Simulation summary

C on N's site next to C on N's site in BN (F-43m) was studied in DFT-r2SCAN, where its lowest total energy found for defects 3.61 Å apart minus that of the nearest pair in the -2 charge state equals -0.29 eV. An O vacancy (V$_\text{O}$) in ferroelectric orthorhombic ZrO$_2$ (4a position with (x, y, z) = (0.13, 0.43, 0.36)) was studied in DD-RSH-CAM (remark: further charges may be stable), where its luminescence band width at room temperature for capture of a hole by the defect with charge +1 equals 0.66 eV.